Simulation summary

With DD-PBE0 on HSE06 geometries, we obtain for a pair made of Ga-site Li and Ga-site Fe in wurtzite gallium nitride (charge 0, spin 5/2, about C1 symmetry, nucleus: Ga with 4 N at 1.93 to 1.95 Å, 5.54 Å from the atom with the most spin) (remark: the ground state is unsure; may be spin-contaminated) a nuclear quadrupole coupling constant (NQCC) of gallium-69 of 13.6 MHz and a spin density integrated over the atom's Voronoi cell of -0.005 electrons.